DFT results

* tetragonal RuK2ClBr5 [No. 107]: HSE06 (remark: doubtful) calculated bandgap energy 1.5 eV
* Pb2CdSnTe4 [P2/m]: HSE06 calculated bandgap energy 0.0 eV